Calculated properties

crystal, space group, method, result
monoclinic SnTa2O6, "C2/c, no. 15", DFT (r2SCAN), separation between the self-trapped electron level and the bottom of the conduction band 0.93 eV; self-trapping energy of the electron polaron 0.19 eV; depth of the small electron polaron state localised on tantalum 0.93 eV
monoclinic Li2Ti6O13, "C2/m, no. 12", DFT (r2SCAN), separation between the self-trapped electron level and the bottom of the conduction band 0.93 eV; self-trapping energy of the electron polaron 0.43 eV; depth of the small electron polaron state localised on titanium 0.93 eV
perovskite BiInO3, "Pna2_1, no. 33", DFT (r2SCAN), separation between the self-trapped electron level and the bottom of the conduction band 1.84 eV; self-trapping energy of the electron polaron 0.51 eV; depth of the small electron polaron state localised on bismuth 1.84 eV
triclinic La4Ti5Te3O24, "P1, no. 1", DFT (r2SCAN), separation between the self-trapped electron level and the bottom of the conduction band 2.14 eV; self-trapping energy of the electron polaron 0.74 eV
orthorhombic BaV2O6, "C222, no. 21", DFT (r2SCAN), separation between the self-trapped electron level and the bottom of the conduction band 1.60 eV; self-trapping energy of the electron polaron 0.64 eV; electron self-trapping energy at a metal or metalloid site 0.64 eV
monoclinic Pb2MoO5, "C2/m, no. 12", r²SCAN+rVV10, separation between the self-trapped electron level and the bottom of the conduction band 1.42 eV; self-trapping energy of the electron polaron 0.48 eV; depth of the small electron polaron state localised on molybdenum 1.42 eV
monoclinic Ti(CO3)2, "P2_1/c, no. 14", DFT (r2SCAN), separation between the self-trapped electron level and the bottom of the conduction band 0.84 eV; self-trapping energy of the electron polaron 0.20 eV; electron self-trapping energy at a metal or metalloid site 0.20 eV
rhombohedral Bi2CdTiO6, "R3, no. 146", DFT (r2SCAN), separation between the self-trapped electron level and the bottom of the conduction band 1.28 eV; self-trapping energy of the electron polaron 0.49 eV; electron self-trapping energy at a metal or metalloid site 0.49 eV
Na2Ti3O7-type Li2Ti3O7, -, DFT (r2SCAN), separation between the self-trapped electron level and the bottom of the conduction band 1.20 eV; self-trapping energy of the electron polaron 0.43 eV
wadeite-type Rb2SnSi3O9, -, DFT (r2SCAN), separation between the self-trapped electron level and the bottom of the conduction band 2.35 eV; self-trapping energy of the electron polaron 0.49 eV; electron self-trapping energy at a metal or metalloid site 0.49 eV
LiNbO3-type MgTiO3, R3c, DFT (r2SCAN), separation between the self-trapped electron level and the bottom of the conduction band 1.36 eV; self-trapping energy of the electron polaron 0.50 eV; electron self-trapping energy at a metal or metalloid site 0.50 eV
zircon-type ScVO4, "I4_1/amd, no. 141", DFT (r2SCAN), separation between the self-trapped electron level and the bottom of the conduction band 1.03 eV; self-trapping energy of the electron polaron 0.17 eV; electron self-trapping energy at a metal or metalloid site 0.17 eV
monoclinic Zn3Mo2O9, "P2_1/m, no. 11", DFT (r2SCAN), separation between the self-trapped electron level and the bottom of the conduction band 1.78 eV; self-trapping energy of the electron polaron 0.79 eV
pyrochlore Sm2Hf2O7, -, DFT (r2SCAN), separation between the self-trapped electron level and the bottom of the conduction band 2.30 eV; self-trapping energy of the electron polaron 0.75 eV
hexagonal RbSnIO6, "P6_322, no. 182", DFT (r2SCAN), separation between the self-trapped electron level and the bottom of the conduction band 1.84 eV; self-trapping energy of the electron polaron 0.48 eV
rhombohedral La3BiO6, "R-3, no. 148", DFT (r2SCAN), separation between the self-trapped electron level and the bottom of the conduction band 2.67 eV; self-trapping energy of the electron polaron 1.13 eV; electron self-trapping energy at a metal or metalloid site 1.13 eV